Calculated properties

hybrid DFT (HSE06) run on Pt3In7 in No. 229, bismuth dopant on an indium site (4-fold site), substitution level 1/28 finished: substitution energy = 0.89 eV
DD-r2SCANH run on AgTlSn2Cl6 in P1, Pb substituting for Sn (3-fold site), 1 in 6 finished: theoretical widest gap near the Fermi level = 4.236 eV, theoretical gap between filled and empty levels = 4.236 eV
hybrid DFT (HSE06) run on In6As5Sb in No. 2, sulfur dopant on an arsenic site (site 2 of 3), substitution level 1/10 finished: density of states within about 0.4 eV of the Fermi level = 0.354 states/eV per atom
SevenNet-0 (machine-learned potential) run on CoPt2Ni3 in P-3m1, (10-10) surface, 4.6 Å film finished: surface energy = 1.78 J/m²
rev-vdW-DF2 run on La2Pt3NiSi4 in No. 21, arsenic dopant on a silicon site (site 2 of 3), substitution level 1/12 (remark: doubtful: it includes the strain energy of another functional's geometry) finished: substitution energy = 0.63 eV
TASK run on CdHg2STe2(100) surface in No. 36, thickness t = 13.3 Å finished: electron affinity = 3.96 eV
hybrid DFT (HSE06) run on GaAl3P2As2 in No. 156, neutral aluminum vacancy defect (next to 1 As and 3 P), cell size N_atoms = 32 finished: theoretical widest gap near the Fermi level = 1.623 eV, theoretical gap between filled and empty levels = 0.000 eV
DFT (PBEsol) run on Cs2LiCrBr6 in No. 164 finished: elastic constant C44 = 2.87 GPa, largest spin moment on one atom = 2.740 μB, Poisson's ratio (Hill average) = 0.284, longitudinal speed of sound in a polycrystal = 2.192 km/s, transverse speed of sound in a polycrystal = 1.204 km/s, elastic Debye temperature = 127.9 K